Computed values

r²SCAN run on (31-3)-oriented monoclinic NiCu4Al5 surface (C2/m, no. 12), spin-restricted finished: surface energy = 1.60 J/m²
r²SCAN run on (0001)-oriented alpha-tantalum hemicarbide surface (P-3m1, no. 164) finished: surface energy = 3.13 J/m²
r²SCAN run on (112)-oriented tetragonal Pt4SeS3 surface (P-42m, no. 111) (remark: may be polar) finished: surface energy = 0.98 J/m²
r²SCAN run on (101)-oriented tetragonal Sc2TiPt6Al3 surface (I4/mmm, no. 139) finished: surface energy = 1.42 J/m²
r²SCAN run on (105)-oriented tetragonal FeCo5Ga4 surface (P4/mmm, no. 123) finished: surface energy = 1.86 J/m²
r²SCAN run on Sr2AlRhO6 (P63mc), (10-10) surface finished: surface energy = 0.98 J/m²
r²SCAN run on (001)-oriented tetragonal Sc2Pt2GeTe surface (I-42d, no. 122) finished: surface energy = 1.35 J/m²
r²SCAN run on PbO2 (I4/m), (310) surface finished: surface energy = 0.59 J/m²
r²SCAN+rVV10 run on (001)-oriented monoclinic Mg2Ga2Sb2TeSe surface (Pm, no. 6) finished: surface energy = 0.50 J/m²
r²SCAN run on (110)-oriented cubic Pb3ZnO4 surface (P2_13, no. 198) finished: surface energy = 0.36 J/m²
r²SCAN+rVV10 run on Na2SnGeBr6 (R3), (11-20) surface finished: surface energy = 0.20 J/m²
r²SCAN+rVV10 run on (011)-oriented orthorhombic CsPrGaPS2 surface (Cmcm, no. 63) finished: surface energy = 0.51 J/m²
r²SCAN run on (101)-oriented tetragonal PtBe2 surface (I4/mmm, no. 139) finished: surface energy = 1.52 J/m²
r²SCAN+D4 run on (20-1)-oriented monoclinic ScSbTe2I2 surface (C2/m, no. 12) finished: surface energy = 0.13 J/m²
r²SCAN+rVV10 run on (001)-oriented triclinic Be2B3C2N7 surface (P1, no. 1) finished: surface energy = 0.21 J/m²
r²SCAN+rVV10 run on (20-21)-oriented trigonal Tl2W3Te7I6 surface (P31m, no. 157) finished: surface energy = 0.16 J/m²
r²SCAN+rVV10 run on (112)-oriented tetragonal Ba4Bi2Te surface (I-42d, no. 122) finished: surface energy = 0.59 J/m²
r²SCAN run on (10-11)-oriented rhombohedral germanium monoxide surface (R3, no. 146) (remark: may be polar) finished: surface energy = 0.45 J/m²
r²SCAN+rVV10 run on (511)-oriented cubic HgTe2 surface (Pa-3, no. 205) (remark: perhaps lowered by a distortion) finished: surface energy = 0.28 J/m²
r²SCAN run on CaNiCuP2 (P4/nmm), (103) surface, no spin finished: surface energy = 0.80 J/m²
r²SCAN+rVV10 run on (100)-oriented orthorhombic In2GeO2N2 surface (Imma, no. 74) finished: surface energy = 1.30 J/m²
r²SCAN run on (01-12)-oriented rhombohedral Ga6ON5 surface (R3m, no. 160) finished: surface energy = 1.73 J/m²
r²SCAN+rVV10 run on (210)-oriented cubic LiSb2 surface (Fm-3m, no. 225) (remark: perhaps lowered by a distortion) finished: surface energy = 0.36 J/m²
r²SCAN+rVV10 run on (201)-oriented monoclinic LiGe2Br5 surface (C2/m, no. 12) finished: surface energy = 0.17 J/m²